DFT results

1. nitrided SiO2 on the polar faces of 4H-SiC, Si atom (bonded to 3 O at 1.59 to 1.65 Å and 1 N at 1.72 Å; 3.5 Å from the defect's centre; 1.7 Å into the amorphous SiO2 from the interface at the Si face (0001) of 4H-SiC) at interstitial H (charge +1; 1.4 Å into the amorphous SiO2 from the interface at the Si face (0001) of 4H-SiC) in a stack: r2SCAN ΔSCF on HSE06 geometries (remark: atoms' shifts narrowly missed their lab check; one small model of the interface; the frozen core made Si's shifts 12% too large in test molecules) ΔBE (Si 2p, same atom, with defect minus without) 0.48 eV
2. SiO₂ on Si(001) under 1.5% biaxial tensile strain, Si atom (bonded to 2 O at 1.62 to 1.66 Å and 2 Si at 2.37 to 2.42 Å; 3.8 Å from the defect's centre; 2.1 Å into the Si from the interface) at a Si vacancy (charge -1; spin moment 1 μB; 2.1 Å into the Si from the interface) in a stack: r2SCAN ΔSCF on HSE06 geometries (remark: atoms' shifts narrowly missed their lab check; one small model of the interface; the mean of any spin-split line; atoms move off their sites; the frozen core made Si's shifts 12% too large in test molecules) ΔBE (Si 2p, same atom, with defect minus without) 0.52 eV
3. HfO₂/SiO₂/strained-Si₀.₇₅Ge₀.₂₅(001) stack (Si in-plane lattice parameter), Si atom (bonded to 2 O at 1.59 to 1.62 Å, 1 Ge at 2.37 Å and 1 Si at 2.37 Å; bonded to the added O; 0.4 Å into the Si0.75Ge0.25 from the Si0.75Ge0.25/SiO2 interface at the channel's upper face) at a Si dangling bond (backed by one Ge, one O and one Si) with added O (charge -1; 0.3 Å into the amorphous SiO2 from the Si0.75Ge0.25/SiO2 interface at the channel's upper face) in a stack: r2SCAN ΔSCF on HSE06 geometries (remark: atoms' shifts narrowly missed their lab check; one small model of the interface; the alloy is an ordered stand-in; the frozen core made Si's shifts 12% too large in test molecules) ΔBE (Si 2p, same atom, with defect minus without) 0.21 eV